First-principles data

* WNbCSn (P-3m1): r2SCAN+SOC DOS near E_F (about ±0.2 eV) 0.545 states/eV per atom
* lanthanum platinum sulfide (La2PtS) (#166), on the lattice of La2PtSe: rev-vdW-DF2 frequency of the lowest Γ-point optical mode (negative values denote imaginary frequencies) 68.22 1/cm
* ordered Nb0.5Ta0.5W2 (#65): optB86b-vdW enthalpy of formation -0.09 eV/atom
* ZrMoSe3Te (P3m1): rVV10 (remark: without LO-TO splitting) ω_max(Γ) 277 1/cm
* silver yttrium scandium carbide (AgY2ScC) (#123), on the lattice of MgY2ScC: HSE06 DOS near E_F (about ±0.2 eV) 0.894 states/eV per atom
* HgCd2ZnTe4 (I-4): PET-MAD-S 1.6 (machine-learned potential) single-crystal elastic constant C44 22.31 GPa, isotropic Poisson ratio (VRH) 0.328, polycrystalline P-wave velocity 3.147 km s⁻¹, v_t (polycrystal) 1.591 km s⁻¹, θ_D from elastic constants 164.8 K
* ordered ZnSn0.5Ge0.5P2 (#82): PBEsol (remark: without LO-TO splitting) ω_max(Γ) 367 1/cm
* Y2SnSe4 (C2/m): r2SCAN frequency of the lowest Γ-point optical mode (negative values denote imaginary frequencies) 36.48 1/cm
* ordered Cs1.5K0.5Pb2O3 (#146): HSE06 hole effective mass (harmonic mean over directions) 0.398 mₑ, Hill shear modulus 9.67 GPa, isotropic Young's modulus in the Voigt–Reuss–Hill (VRH) scheme 24.45 GPa, highest zone-center phonon frequency of the computed cell 594.0 1/cm, alloy formation enthalpy from the I213 parent compounds K2Pb2O3 and Cs2Pb2O3 9.298 meV/atom, isotropic Poisson ratio (VRH) 0.264
* zinc-blende CdSe (#216), -2% biaxial strain in the (110) plane: HSE06 calculated lowest direct band-gap energy E_dir 1.446 eV, strain energy per atom 5.686 meV/atom, avg. in-plane stress (+ = tension) -1.563 GPa [experiment: unstrained CdSe (sphalerite, F-43m): band gap 1.7 eV (300 K, direct)]
* Sr2CaRuS6 (I4/m): HSE06 (remark: without LO-TO splitting) ω_max(Γ) 455 1/cm
* ordered Cs0.5K0.5InPb (#99), +3.38% shear strain between [100] and [001]: HSE06 (remark: without LO-TO splitting) ω_max(Γ) 126 1/cm
* Au2In (I4/mmm): mBEEF enthalpy of formation -0.21 eV/atom
* ordered In0.8Ga0.2As0.8Sb0.2 (#160): PET-OMat-S (machine-learned potential) enthalpy of formation -0.19 eV/atom
* Mg2CdHg4S7 (R3m), +1.5% biaxial strain in the (0001) plane: HSE06 (remark: without LO-TO splitting) ω_max(Γ) 378 1/cm
* lithium strontium iridium hydride (LiSrIrH6) (#216): PBEsol frequency of the lowest Γ-point optical mode (negative values denote imaginary frequencies) 113.5 1/cm, average high-frequency dielectric constant 4.080, directionally averaged long-wavelength refractive index 2.020, n_e − n_o 0.000